Calculated properties

AlBP₂ [P-4m2], -1% biaxial strain in the (001) plane by DFT (LDA) -> calculated VBM–CBM gap 0.5 eV
CaInAlCl₄F₂ [C2] by DFT (LDA) -> calculated VBM–CBM gap 4.1 eV